Crystal	Space group	Theory	Result
orthorhombic TaCoRhPd	Pmmm	r²SCAN	V$_{zz}$ at the Ta nucleus 2.67 ×10²¹ V/m²; Ta-site field-gradient asymmetry parameter 0.44; absolute value of eQV_zz/h at the tantalum nucleus 205 MHz; position of the highest-frequency peak in the tantalum NQR spectrum 43.0 MHz; V$_{zz}$ at the Co nucleus -1.31 ×10²¹ V/m²; Co-site field-gradient asymmetry parameter 0.71
rhombohedral Na$_{4}$LaCe$_{3}$S$_{8}$	R$\bar{3}$m	HSE06	calculated electronic band gap 2.98 eV
monoclinic (NH$_{4}$)$_{2}$Pt(C$_{2}$O$_{4}$)$_{2}$·2H$_{2}$O	P2$_{1}$/c	r2SCAN+rVV10	average net Bader charge per N atom -1.20 e; average net Bader charge per H atom 0.54 e; average net Bader charge per Pt atom 0.94 e; average net Bader charge per C atom 1.73 e; average net Bader charge per O atom -1.20 e
orthorhombic indium tellurate	Pnnm	r²SCAN	non-SOC r2SCAN band gap 2.36 eV